Computed values

| Compound | Symmetry | Functional | Birefringence | Refr. index |
|---|---|---|---|---|
| ordered Ga₀.₅Al₀.₅N | No. 33 | r2SCAN, of the electrons alone, at long wavelengths | 0.040 | 2.180 |
| lutetium oxysulphide | No. 164 | r2SCAN, of the electrons alone, at long wavelengths | 0.017 | 2.210 |